Computed values

Within RPBE, Sr3CaZn2W2O12 (P1) (remark: doubtful: it includes the strain energy of another functional's geometry) is found to have an alloy formation enthalpy from the P21/c parent compounds Sr2ZnWO6 and Ca2ZnWO6 of 6.520 meV atom⁻¹.